[r2SCAN-L] Pd6SbTe2 (No. 107), at 2.5 gigapascals: density of states within about 0.2 eV of the Fermi energy = 0.544 states/eV per atom
[SCAN+rVV10] ordered CdS0.25Se0.5Te0.25 (No. 121): mean atomic volume = 28.9 Å^3/atom
[DFT-PBEsol] Pb2Ta2O7 (No. 12): calculated minimum direct energy gap = 2.985 eV
[CHGNet 0.3.0 (machine-learned potential)] Mg3HgN2O (No. 123): polycrystalline shear modulus in the Voigt-Reuss-Hill approximation = 30.70 GPa, polycrystalline Young's modulus (Hill) = 81.76 GPa, C11 = 161.5 GPa, C12 = 41.88 GPa, C13 = 35.54 GPa, C33 = 180.2 GPa
[PET-OMat-S (machine-learned potential)] Rb2UBr6 (No. 225): mean atomic volume = 39.5 Å^3/atom
[DFT-HSE06] NbMn2S6 (No. 12) (remark: doubtful: it includes the strain energy of another functional's geometry): formation energy = -0.70 eV per atom
[EAM (force field)] Mg5Zr3 (I4/mmm): mean atomic volume = 21.3 Å^3/atom
[TM] Ba2Ag6In (No. 164): R at 589 nm = 67.40 %, refractive index at 589 nm = 1.563, imaginary refractive index (589 nm) = 3.551, refractive index at 193 nm = 0.876, imaginary refractive index (193 nm) = 1.447
[DFT-r2SCAN] V5ZnC2 (No. 71): density of states within about 0.2 eV of the Fermi energy = 0.466 states/eV per atom
[DFT-HSE06] PuSn3 (No. 221) (remark: not the ground state): net spin moment = 1.39 Bohr magnetons per atom
[DFT-PBEsol] HgMg2S2Te (No. 156): mean atomic volume = 26.5 Å^3/atom
[DFT (LDA)] NiIn5 (I4/mcm): density of states within about 0.4 eV of the Fermi energy = 0.364 states/eV per atom
[PET-OMat-S (machine-learned potential)] α′-Ga2S3 (No. 9), biaxial ε_∥ = +1.2%, (001) plane: strain energy = 1.085 meV atom⁻¹, half-trace of the in-plane stress tensor (compression negative) = 0.634 GPa
[DFT-r2SCAN] hexagonal Laves phase Mn2Co3Ge, biaxial ε_∥ = -1.5%, (11-20) plane: mean atomic volume = 12.5 Å^3/atom
[DFT-r2SCAN] Sr2MgAg4Ga3 (No. 115): R at 589 nm = 71.02 %, refractive index at 589 nm = 1.392, imaginary refractive index (589 nm) = 3.673, refractive index at 193 nm = 0.972, imaginary refractive index (193 nm) = 1.652
[DFT-r2SCAN] Sr2HfSbO6 (No. 14): mean atomic volume = 13.9 Å^3/atom
[vdW-DF3-opt1] W4IrRhAl6 (No. 164): density of states within about 0.4 eV of the Fermi energy = 0.422 states/eV per atom
[DFT-PBEsol] Cd3Be2Se3Te2 (No. 160), at 4 gigapascals: density of states within about 0.2 eV of the Fermi energy = 0.241 states/eV per atom
[DFT (LDA)] Ti6NiBi2 (No. 189): calculated energy band gap = 0.00 eV
[DFT-PBEsol] GaBSi4As2 (No. 82): density of states within about 0.2 eV of the Fermi energy = 0.041 states/eV per atom
[OFR2] HfIr5Sn4 (No. 123), cell parameters taken from HfIr5Al4: density of states within about 0.2 eV of the Fermi energy = 0.787 states/eV per atom
[DFT-HSE06] ordered Cs0.5Rb0.5HCl2 (No. 97), at 0.5 gigapascals: calculated minimum direct energy gap = 6.719 eV
[DFT-r2SCAN] CoPt3Al2 (No. 99) (remark: doubtful: it includes the strain energy of another functional's geometry): formation energy = -0.68 eV per atom
[DFT-HSE06] cubic GeTiO3: calculated energy band gap = 3.17 eV
[MS-PBEl] Ni4CoAl5 (No. 123) (remark: doubtful: it includes the strain energy of another functional's geometry): formation energy = -0.68 eV per atom
[DFT-PBEsol] Mo4Co2NiPt (No. 25): mean atomic volume = 13.2 Å^3/atom
[DFT-PBEsol] Y3PtAg2 (No. 123): formation energy = -0.62 eV per atom
[DFT-PBEsol] Ti7In4 (No. 166): density of states within about 0.4 eV of the Fermi energy = 1.351 states/eV per atom, spin polarization near E_F = -1.07 %
[DFT-r2SCAN] Li3Ag2Cu (Amm2), -3% biaxial strain in the (001) plane, other dimensions held: calculated energy band gap = 0.00 eV
[MACE-MPA-0 (machine-learned potential)] FePt3 (No. 166), cell parameters taken from MoPt3: polycrystalline shear modulus in the Voigt-Reuss-Hill approximation = 57.38 GPa, polycrystalline Young's modulus (Hill) = 156.9 GPa, C11 = 322.8 GPa, C12 = 168.2 GPa, C13 = 128.4 GPa, C33 = 285.0 GPa
[DFT-r2SCAN] indium beta-alumina (InAl11O17), (10-10) in-plane biaxial strain of +2%, no out-of-plane cell relaxation: strain energy = 10.03 meV atom⁻¹, half-trace of the in-plane stress tensor (compression negative) = 7.183 GPa
[DFT-HSE06] Ni3Co4Pt3 (P3m1) (remark: doubtful: it includes the strain energy of another functional's geometry): formation energy = -0.15 eV per atom